PBEsol+DMFT gives neutral Tl(i) in AgTlRhF6 (P312) (simulation box of 27 atoms) a max. long-lived d moment (PM state) of 0.030 μ_B and a highest instantaneous on-site magnetic moment of the d electrons of 0.866 μ_B. PBEsol+DMFT gives TiMn2O6 (P-31m) (remark: not the ground state) a max. long-lived d moment (PM state) of 2.895 μ_B and a highest instantaneous on-site magnetic moment of the d electrons of 3.106 μ_B.